LaTiClF6 [P63/mmc] was studied in r²SCAN, where its shear modulus equals 26 GPa and its tensile modulus equals 71 GPa.
trirutile iron(III) tellurate was studied in r2SCAN+rVV10, where its shear modulus equals 98 GPa and its tensile modulus equals 253 GPa.
Ni$_{17}$Rh$_{2}$O$_{20}$ (nickel rhodium oxide) [P$\bar{1}$] was studied in r2SCAN+U, where its shear modulus equals 99 GPa and its tensile modulus equals 256 GPa.
Ti$_{3}$Fe$_{4}$Si (titanium iron silicide) [Im$\bar{3}$m] was studied in r²SCAN, where its shear modulus equals 140 GPa and its tensile modulus equals 349 GPa.